Computed values

Crystal; Symmetry; System; Functional; Remark; Fraction of the adsorbate-free film's ballistic conductance along the same lattice direction
TaP; I4_1md; free-standing 1.14 nm thick (001) film, non-symmetric slab, 8 layers of atoms, tantalum-terminated upper face decorated with ordered chlorine adatoms (9 nm⁻²), at 300 K, current parallel to the less resistive <100> axis in the film plane; RPBE on rescaled r2SCAN geometries; "not checked against measurements; for the clean film: functionals differ widely on its moments"; 0.944